An F atom (bonded to 3 Hf of the surface) of reacted F2 (split into 2 × F (on Hf)) on clean monoclinic HfO2(-111) surface (adsorbate coverage of 0.76 per nm²) was studied in PBEsol ΔSCF on r²SCAN+rVV10 geometries (remark: its lab check passed, but had no case like this; other products may be lower), where its fluorine 1s ionisation energy referred to the adsorbate-free surface's vacuum level after calibration against a single measured line equals 689.33 eV.

Within RPBE ΔSCF on r²SCAN+rVV10 geometries, a surface Co atom (bonded to 7 Si, and to Zn of the adsorbate; 0.6 Å below the adsorbate-free surface's top heavy atom; one of 2 alike) beside reacted ZnEt2 (split into C2H5Zn (on Co and Si) and C2H5 (on Si)) on clean CoSi2(111) with the surface stacking sequence Si/Co/Si (adsorbate coverage of 0.91 per nm²) (remark: its lab check passed, but had no case like this; its calibration, in a metal, may not carry over; other products may be lower) is found to have a Co 2p3/2 binding energy (referenced to the Fermi level, calibrated to one measured line) of 778.32 eV.

Within r²SCAN+rVV10, the reaction O-H* + TiI4 → O-TiI3* + HI (first ligand exchange) on low-cristobalite SiO2(101) carrying 4.9 single (Q³) SiOH groups per 100 Å² (slab area 1.63 nm² per cell) is found to have a ZPE(TS) − ZPE(adsorbed reactants) of -0.12 eV, a zero-point energy correction to the transition-state energy relative to the separated reactants of -0.11 eV, a zero-point energy correction to the adsorption energy before reaction of 0.01 eV and a ΔZPVE from isolated reactants to isolated products of -0.16 eV.

the NbOF2 + F⁺ dissociation channel of isolated NbOF3⁺ was studied in ωB97M-V//ωB97X-D3(BJ) (remark: not checked against measurements), where its ΔE of dissociation at 0 K equals 11.48 eV.

Within optB88-vdW//rev-vdW-DF2, AlH(N(CH3)3)* → AlH* + N(CH3)3* on the Ru(0001) surface (remark: the same calculation in rev-vdW-DF2 missed its lab check) is found to have an E_a from the adsorbed reactant of 1.22 eV.

Within r²SCAN, an O atom (bonded to 3 Ga; 3.58 Å from the defect) at interstitial H (charge +1; as a hydroxyl; nearest metals Ga at 2.4 Å, Ga at 2.4 Å, Zn at 2.4 Å, Ga at 2.7 Å and Zn at 2.9 Å) in amorphous In-Ga-Zn oxide (In:Ga:Zn = 1:2:1) (remark: such values missed their lab check; a learned potential made the glass) is found to have a nuclear quadrupole coupling constant C_Q of ¹⁷O of 5.72 MHz and an electric-field-gradient (EFG) asymmetry η of 0.40.

Within PBE0-D3(BJ)//ωB97X-D3(BJ), the gas-phase ligand exchange SiH3N(CH3)2 + Al(C2H5)3 → SiH2(CH2CH3)(N(CH3)2) + AlH(C2H5)2 (remark: not checked against measurements) is found to have a Δ_rH(298 K) of -11.0 kJ mol⁻¹.

dissociative electron capture by gaseous AlFCl2 to give AlFCl + Cl⁻ was studied in r²SCAN-D4//ωB97X-D3(BJ) (remark: not checked against measurements), where its 0 K thermochemical threshold energy equals 1.32 eV.

Within r²SCAN, the Cl_O defect in a-In-Zn-O (In/Zn = 1/3) (remark: a learned potential made the glass; not checked against measurements) is found to have a site-to-site spread (1σ) in the reaction energy of filling V_O from ½Cl2 (empty q = 0, filled q = +1, E_F at the CBM) of 0.59 eV and a site-to-site spread (1σ) in the reaction energy of filling V_O from ½Cl2 (empty q = +2, filled q = +1, E_F at the CBM) of 0.71 eV.

a bilayer of α-In2Se3 (fourfold side down) on α-In2Se3 (fourfold side up) in AcBbA BcCaB stacking (at -2% biaxial strain, sites lettered from the bottom, anions in capitals) was studied in optB86b-vdW (remark: not checked against measurements; a layer's own planes slip at some shifts, so it may keep its form only by symmetry), where its ΔV (top vacuum − bottom vacuum) equals -15.3 mV, its rigid-layer shear (C) mode frequency equals 11.3 cm^-1, its rigid-layer compressional mode frequency equals 20.7 cm^-1 and its atom-averaged electrostatic potential of the upper layer minus that of the lower layer equals -15.4 mV.

an adlayer of atomic P on Si-terminated hexagonal MoSi2(10-11) (1.07 nm² cell) was studied in r²SCAN+rVV10//rev-vdW-DF2 (remark: not checked against measurements; the surface itself rearranges; at best metastable in rev-vdW-DF2; lies above a mixture of thinner and denser layers in rev-vdW-DF2), where its mean reaction energy per adsorbate for forming the adlayer from PH3(g) and H2(g), at 15.9 nm⁻² equals -0.26 eV.

adsorbed Si2H6 + adsorbed F → adsorbed SiH3SiH2 + adsorbed HF on Si-terminated tetragonal WSi2(112) was studied in RPBE//rev-vdW-DF2 (remark: not checked against measurements), where its ΔE of reaction with adsorbates at infinite separation equals 0.77 eV.

Within r²SCAN+rVV10, wurtzite Al0.75Sc0.25N containing 2.08 at.% yttrium relative to total cations (zero external stress, random alloy modelled by one Al35Sc12YN48 SQS) is found to have an effective coordination of Al atoms of 4.0, an average bond length of Al of 1.904 Å, an effective coordination of Sc atoms of 4.0, an average bond length of Sc of 2.075 Å, an effective coordination of Y atoms of 4.0 and an average bond length of Y of 2.187 Å.

A Ge atom (bonded to 2 O at 1.76 to 1.79 Å and 2 Ge at 2.44 to 2.54 Å; 0.5 Å into the amorphous GeO2 from the interface) in a stack of GeO2 on Ge(001) (model 2) was studied in HSE (remark: one small model of the interface), where its IAO partial charge on Ge in the ground state equals 0.88 e.

Within r²SCAN ΔSCF, an O atom (bonded to 4 Hf at 2.10 to 2.35 Å; 3.9 Å into the monoclinic HfO2(010) from the electrode's outer plane) in a stack of monoclinic HfO2(010) between W(110) electrodes (remark: atoms' shifts narrowly missed their lab check; one small model of the interface; the shift's zero is unsure by a few tenths of an eV) is found to have an oxygen 1s binding energy minus its average over the monoclinic HfO2(010) region 3 to 5.5 Å away from the metal of 0.26 eV.

Si vacancy in HfSi2 [Cmcm] was studied in RPBE (remark: the same calculation in r2SCAN missed its lab check on diffusion in compounds), where its effective energy of formation of the defect at 300 °C, stoichiometric crystal equals 0.57 eV.

Within RPBE, Al at the Σ7 (321)[-111] symmetric tilt grain boundary in fcc Cu (1.05 solute atoms per nm²) (remark: the same calculation in r2SCAN missed its lab check) is found to have a min. E_seg, E(most stable segregation site) − E(most stable site in bulk Cu) of -0.07 eV.

Within r²SCAN, an O atom (neighbours Ga at 1.84 Å (which has 4 O), Ga at 1.86 Å (4 O), In at 2.18 Å (5 O)) in non-crystalline InGaZnO4 formed by cooling at 3 kelvin per picosecond (defect-free quenched configuration #3) (remark: not checked against measurements; a learned potential made the glass) is found to have an O 1s binding energy shift in the initial-state approximation, relative to the O mean in the pristine film of 0.31 eV.

tetragonal HfO2:Zr (P42/nmc, Zr at 75% of cations) (zero external stress, random alloy modelled by one Zr24Hf8O64 SQS) was studied in r²SCAN (remark: not checked against measurements), where its mean electronic dielectric constant equals 4.99.

Within PBEsol + Landauer transport, Σ5 (210)[001] symmetric tilt grain boundary of Cu3Au-type Al3Sc with substitutional Co on Sc sites (solute coverage 0.89 atoms/nm²) (remark: the same calculation in r2SCAN missed its lab check on pure metals' clean boundaries; may not be converged) is found to have a solute-induced increase in specific grain boundary resistance of 0.48 fΩ m², an ASR (area-specific resistance) of 1.96 fΩ m², an average electron reflection coefficient of 53.1 % and a ballistic Landauer conductance per unit area of 0.2715 ×10¹⁵ S/m².

Within LAK ΔSCF on r²SCAN geometries, the O atom (of those within 4 Å) whose 1s level changes most at an O vacancy (charge +2) in a-Ga-Zn-O (cation ratio Ga:Zn = 1:5) (remark: not checked against measurements; a learned potential made the glass; without the cell's charged background, about 0.2 eV higher per unit of positive charge; some sites include a lasting rearrangement of the glass) is found to have an O 1s XPS binding-energy shift from the element's mean in the defect-free film (8-site average) of 0.46 eV, an E_b(O 1s, lowest of 8 sites) − E_b(O 1s, defect-free film mean) of -0.86 eV and an O 1s core-level shift (CLS) from the mean O 1s BE of the defect-free film, maximum across 8 sites of 1.29 eV.

Within r²SCAN, Al substituting for Co at the coincidence interface of Si-terminated CoSi2(111) with Ti(0001) (on the Co site 1.6 Å from the interface, 1 solute atom per 0.86 nm², 7:12 surface cell match, 10.9° rotation, Ti strained by -2.2% and -2.2%) (remark: not checked against measurements; an idealized interface, with no sites tried inside the Ti; the partner has distorted; the host has moments that may be an artifact; the interface was relaxed in a higher electronic state) is found to have a segregation energy relative to a substitutional site in bulk CoSi2 (negative = favorable segregation) of -0.40 eV.

the gas-phase dissociation Si(CH2Ph)Cl3 → SiCl3 + CH2Ph was studied in B2GP-PLYP-D3(BJ)//ωB97X-D3(BJ) (remark: not checked against measurements; spin-contaminated), where its ΔE_diss(0 K) equals 3.59 eV.

The reaction H2(g) + Br* → H* + HBr(g) (exchange with a surface group; the two bonds swap partners) at a surface Si atom on (111) face of silicon capped with bromine atoms (periodic surface cell, 1.15 nm²) was studied in r²SCAN+rVV10, where its d(H–Si) at the TS (bond formed) equals 1.65 Å, its d(H–Br) at the TS (bond formed) equals 1.71 Å, its transition-state interatomic distance of the H–H bond broken in the reaction equals 0.96 Å, its TS bond length of the Si–Br bond that is cleaved equals 2.80 Å and its lower-bound estimate of the transition structure's imaginary frequency equals 710 cm^-1.

an isolated pair of neutral F and Ba atoms (lowest electronic state found, classical scattering by the repulsive part of the potential, by centre-of-mass energy) was studied in scalar-relativistic Hartree-Fock (remark: not checked against measurements), where its cross section for momentum transfer at an energy of 100 eV equals 3.27 Å², its cross section for momentum transfer at an energy of 300 eV equals 2.05 Å², its cross section for momentum transfer at an energy of 1000 eV equals 1.01 Å² and its cross section for momentum transfer at an energy of 3000 eV equals 0.467 Å².

the reaction MoOF4* → MoF4* + O* on Mo(110) precovered with 8.0 O per nm² (1.12 nm² cell) was studied in harmonic transition-state theory on RPBE//rev-vdW-DF2 (remark: the layer rearranges into a higher form than its reference, and a lower one may exist), where its 200 °C forward rate constant, log10(k/s⁻¹) equals 12.5, its 300 °C forward rate constant, log10(k/s⁻¹) equals 12.6, its 400 °C forward rate constant, log10(k/s⁻¹) equals 12.6, its 300 °C reverse rate constant per site at unit coverages, log10(k/s⁻¹) equals 6.6 and its log10 of the reactive sticking coefficient at 300 °C, neglecting site blocking by the layer equals -1.9.

gaseous TiCl3(acac) (name: (acetylacetonato)trichlorotitanium) was studied in ωB97M-V//ωB97X-D3(BJ) (remark: not checked against measurements), where its first vertical ionization energy equals 9.65 eV, its adiabatic ionization energy equals 9.03 eV and its EA (vertical) equals 1.98 eV.

P substituting for Si at the coincidence interface of C54 TiSi2(001) with Ru(0001) (one solute atom per 0.79 nm², matched at 1:3 surface cells, rotated by 29.9°, Ru strained by 2% and 1.4%, with a the shortest axis and c the longest) was studied in RPBE (remark: not checked against measurements; an idealized interface, with no sites tried inside the Ru), where its E_seg,min (from a substitutional site in bulk TiSi2, negative if bound) equals -0.07 eV.

Within PBE0-D4//rev-vdW-DF2, solid Ru(C5H3BrI)(C5H5) (C5H3BrI has SMILES Brc1c[cH-]cc1I) (molecular crystal, space group P212121, 4 formula units per primitive cell, hypothetical packing copied from the Fe analogue) (remark: the same calculation in rev-vdW-DF2 missed its lab check on differences between like compounds; melting and decomposition are ignored; this method overstates metal-organics' vapor pressures, on average over tenfold) is found to have a log₁₀[p_vap(25 °C)/Pa] of -0.4, a log₁₀[p_vap(50 °C)/Pa] of 0.9, a log₁₀[p_vap(100 °C)/Pa] of 2.9, a log₁₀[p_vap(150 °C)/Pa] of 4.5 and a temperature giving 1 Torr saturation vapor pressure over the solid of 351 K.

Within r²SCAN, polar orthorhombic (Pca21) HfO2 with Ni on 6.25% of the cation sites and compensating vacancies on 3.12% of the O sites (stress-free, one quasi-random Hf30Ni2O62 cell, single domain, axis 1 the long one and 3 along the polarization as counted from fluorite) (remark: not checked against measurements) is found to have an elastic stiffness constant C44 of 82 GPa, an elastic stiffness constant C55 of 79 GPa and an elastic stiffness constant C66 of 109 GPa.

Within ωB97M-V without VV10//ωB97X-D3(BJ), gaseous ZnMe(NMe2) (name: (dimethylamido)(methyl)zinc) is found to have a dipole moment of 0.40 D.

The vacancy–C complex (Va_O–C_O) in m-ZrO2 (charge -1, spin 1/2, on the O site with 4 Zr at a mean 2.21 Å and the O site with 3 Zr at a mean 2.09 Å, about C1 symmetry, nucleus: Zr with 6 O at 2.04 to 2.28 Å, with the most spin) was studied in PBEsol on HSE06 geometries (remark: hardly checked against measurements for such a metal; the orbital term is left out, and may be large; the isotropic part lacks core polarization), where its ⁹¹Zr anisotropic hyperfine coupling constant b (A∥ = a + 2b) equals -14.6 MHz.